Calculated properties

According to GGA-PBEsol, SnSi₄C₅ [#160] (+1.5% equibiaxial strain in (101̄0), other strain components zero) has a CBM effective mass of 0.37 m₀.
According to r²SCAN+rVV10, InScZnO₄ [#160] has a CBM effective mass of 0.28 m₀.
At the mBJ level, InGa₃N₄ [#156] shows a CBM effective mass of 0.21 m₀.
According to GLLB-SC, TiMoN2O2 [C2/m] (+0.5% biaxial strain in the (010) plane) has a CBM effective mass of 1.19 m₀.
According to LDA, Al₇Ga₂P₃As₆ [#8] (remark: doubtful) has a CBM effective mass of 0.33 m₀.
According to LDA, KNaMg₂As₂ [#99] (+3% equibiaxial strain in (100)) has a CBM effective mass of 0.10 m₀.
At the LDA level, HgBe3S2Se2 [Pmm2] shows a CBM effective mass of 0.26 m₀.
According to GGA-PBEsol, Si₃As₃N [#176] (+1.5% equibiaxial strain in (0001)) (remark: doubtful: the gap is so narrow that the bands may be inverted) has a CBM effective mass of 0.36 m₀.
Measurements on CuAlS2 (I-42d) find an electron mass of 0.12 m_e (single crystal, exciton reflectivity analysis). According to PBE+D3(BJ), chalcopyrite CuAlS₂ has a CBM effective mass of 0.21 m₀.
According to GGA-PBEsol, Mg2ZrTiO6 [Fm-3m] has a CBM effective mass of 0.28 m₀.
At the GLLB-SC level, AlNbO4 [Imm2] (+1% biaxial strain in the (001) plane) shows a CBM effective mass of 1.70 m₀.
According to BLYP+U, Sr₂HfTiO₆ [#38] (remark: doubtful) has a CBM effective mass of 1.82 m₀.
At the GGA-PBEsol level, LuScTi2O7 [C2/m] (remark: doubtful) shows a CBM effective mass of 3.52 m₀.
According to LAK, MgS [#186] has a CBM effective mass of 0.29 m₀.
At the GGA-PBE level, α-Ga4GeO8 [C2/m] (at 3 GPa) shows a CBM effective mass of 0.26 m₀.
At the LDA level, SnGeSeTe [#6] ([100]–[010] shear strain: +1.8%) (remark: doubtful: the gap is so narrow that the bands may be inverted) shows a CBM effective mass of 0.19 m₀.
At the WC level, Cu₃TeS₃Cl [#160] shows a CBM effective mass of 0.57 m₀.
According to LDA, ScAl5N6 [R3] (+2% biaxial strain in the (11-20) plane) has a CBM effective mass of 0.88 m₀.
According to GGA-PBE, Mg3Al2N4 [C2/c] (+3% biaxial strain in the (100) plane) has a CBM effective mass of 0.25 m₀.
At the r²SCAN+rVV10 level, Ba₂BiTaO₆ [#12] shows a CBM effective mass of 0.49 m₀.
According to LDA, LiSbS2 [R-3m] has a CBM effective mass of 0.26 m₀.
According to revPBE+D3(BJ), AlB₅N₆ [#155] (+1% equibiaxial strain in (0001)) has a CBM effective mass of 0.99 m₀.
At the GLLB-SC level, PbZnSSe [#160] shows a CBM effective mass of 0.32 m₀.
According to GGA-PBE, Zn3SO2 [Cmc21] (+0.5% biaxial strain in the (001) plane) has a CBM effective mass of 0.15 m₀.